With PW6B95-D3(BJ)//ωB97X-D3(BJ), we obtain for the gas-phase ligand-exchange reaction SiF₄ + SiH₂Cl₂ → SiHF₃ + SiHCl₂F (remark: not checked against measurements) an enthalpy of reaction at 298 K of -0.9 kJ/mol.

With r2SCAN, we obtain for the silicon vacancy complexed with germanium-site boron in zinc-blende GeSi in F4̄3m, #216 (an ordered alloy, charge +1, C3v symmetry, local vibrational mode: the highest of 4, 2-fold degenerate) a harmonic wavenumber of 676 cm-1, an ω_harm (64-site cell, 1 k-point) of 675 cm-1 and a harmonic local-mode frequency with boron-10 substituted for the defect's boron-11 atom of 702 cm-1.

Calculations on a single In-for-Ti substitution 0.4 Å under the mixed Si–Ti termination of TiSi(210) (a > c > b) with RPBE on rescaled rev-vdW-DF2 geometries (remark: the same calculation in rev-vdW-DF2 missed its lab check on pure metals) yield an E_subst for In replacing Ti, with μ(In) = E(InH₃, gas) − (3/2)E(H₂, gas) and μ(Ti) = E(solid Ti) per atom of -0.07 eV and a segregation energy ΔE_seg referenced to a like site 5.1 Å beneath the surface (negative values favour this site) of -2.38 eV.

With r2SCAN+rVV10, we obtain for the reaction NH3(g) → NH2* + H* (dissociative adsorption) at the two atoms of one dimer (bare C and bare C) on otherwise H-covered 2×1 surface of diamond(001) (lateral cell area of 1.01 nm²) a d(N–C) at the TS (bond formed) of 1.95 angstrom, a d(H–C) at the TS (bond formed) of 2.51 angstrom, a R(N-H) in the transition-state geometry, bond broken of 1.02 angstrom and a lower limit of the transition-state imaginary frequency of 299 cm-1.

With HSE06 at r2SCAN's lattice, we obtain for Cd on Ga's site next to interstitial F in wurtzite GaN in P63mc (charge -1, C1 but nearly Cs symmetry, local vibrational mode: the 2nd highest of 8, mostly of atoms other than the defect's F) a harmonic wavenumber of 785 cm-1.

Calculations on Pd on Ni's site in amorphous Ni55W45 (mean over sites) with PBEsol on r2SCAN geometries (remark: the same calculation in r2SCAN missed its lab check; a learned potential made the glass; some hops end in hardly any well; only 2 sites gave a value; sites were chosen for an easy hop of the host's atom) yield an excess activation energy of vacancy-mediated hopping over Ni's own (hop barrier difference less vacancy binding) of -0.08 eV.

Calculations on inward diffusion of O at the Si-terminated C49-TiSi₂(021) surface (axes a < c < b, 1.2 O atoms/nm², from its most stable site on the surface to that up to 2.37 Å deep) with RPBE + harmonic transition-state theory on rescaled rev-vdW-DF2 geometries and vibrations (remark: not checked against measurements; the real surface would probably be partly covered by its own adatoms; the saddle leads to a state with a displaced host atom) yield a lg(k/s⁻¹) at 200 °C of -15.7, a lg(k/s⁻¹) at 300 °C of -10.7 and a lg(k/s⁻¹) at 400 °C of -7.2.

Calculations on aluminum-site yttrium complexed with aluminum-site hafnium in AlN (charge 0, spin 1/2, about C1 symmetry, nucleus: Al with 4 N at 1.86 to 1.90 Å, 3.14 Å from the atom with the most spin) with r2SCAN on HSE06 geometries (remark: the isotropic part lacks core polarization) yield a ²⁷Al isotropic hyperfine coupling constant of 15.4 MHz and a ²⁷Al dipolar hyperfine coupling b (A∥ = a_iso + 2b) of 0.85 MHz.